Computed values

ωB97M-V with measured sublimation enthalpies gives the reaction Ru(EtCp)(dmpd)(g) + 7 N2H4(g) → Ru(s) + 14 HCN(g) + 17 H2(g) (dmpd: 2,4-dimethylpentadienyl) (remark: this method missed its lab check) a 298 K reaction enthalpy of 12.54 eV.
ωB97M(2) with measured sublimation enthalpies gives the reaction Mo(PhMe)2(g) + 3 H2(g) → Mo(s) + PhMe(g) + 7/2 C2H4(g) (remark: the same calculation in ωB97M-V missed its lab check) a 298 K reaction enthalpy of 0.30 eV.
CCSD(T) with measured sublimation enthalpies predicts that Rh(s) growth from the gas-phase reactants Rh(CH2CHCH2)3 + 9 NH3 with 9 HCN and 33/2 H2 as gaseous by-products has a 298 K reaction enthalpy of 14.01 eV.